Computed values

* Cs3ScF6 (tricesium hexafluoroscandate) (space group Fm-3m), using the Rb3ScF6 cell parameters: WC calculated energy band gap 6.67 eV